Calculated properties

As2Cs2O6Zr [P-3m1, No. 164]
functional: r2SCAN, of the electrons alone, at long wavelengths
optical refractive index: 1.869
optical anisotropy Δn: 0.199

I2KNaO6 [P2_1, No. 4]
functional: r2SCAN, of the electrons alone, at long wavelengths
optical refractive index: 1.759
optical anisotropy Δn: 0.105